Calculated properties

| Compound | Symmetry | System | Functional | Remark | Result |
|---|---|---|---|---|---|
| WMoN2 | P3m1 | F substituting for N (site 2 of 4), 1 in 16 | PBE | - | density of states within about 0.4 eV of the Fermi level 0.432 states/eV per atom |
| hexagonal zirconium carbide (ZrC) | #186 | point defect Al_Zr (site 1 of 3), 1 in 18 | r2SCAN | - | lattice constant a 3.617 Å; lattice constant c 17.13 Å; mean distance from the doped site to its 4 nearest neighbours 2.099 Å; change in volume per atom -1.376 % |
| silicon (Si) | - | (111) face, 6.3 Å film, hydrogen-capped | PBEsol | - | electron affinity 3.58 eV |
| monoclinic HfSn2GeO8 | #10 | - | PBEsol | - | elastic Debye temperature 540.5 K |
| Ti2MnB6 | R-3m | - | r2SCAN+rVV10 | doubtful | formation energy -0.80 eV/atom |
| reidite (zirconium silicate) | - | (001) face, 13.1 Å film | PBEsol | - | ionization potential 7.45 eV |
| Cd2SSe | P3m1 | As substituting for Se, under -2.4% of biaxial strain in the (0001) plane, 11.1% As | RPBE | doubtful: the moment doesn't fit the electron count, so bands are partly filled on this k-mesh | net spin moment of the cell 0.748 μB; largest spin moment on one atom 0.277 μB |
| rhombohedral Ti2TaNbRu4 | #166 | point defect Zr_Nb, 1 in 4 | PBEsol | - | density of states within about 0.4 eV of the Fermi level 1.029 states/eV per atom |
| WTiV2O8 | Pm | - | PET-OMat-S (machine-learned potential) | - | volume 11.1 Å³/atom |
| gallium antimonide (GaSb) | - | - | MACE-MPA-0+D3(BJ) (machine-learned potential) | - | highest zone-centre vibration of the computed cell 209.6 cm⁻¹ |
| Hf3Zr2N5 | C2/m | - | PBEsol | doubtful: it relaxed to a cell whose proportions differ from the given one's by over 8% | density of states within about 0.4 eV of the Fermi level 0.302 states/eV per atom |
| rhombohedral ordered Mg0.2Zn0.8Te(11-20) slab | #160 | 4.3 Å film | PBEsol | - | electron affinity 3.30 eV |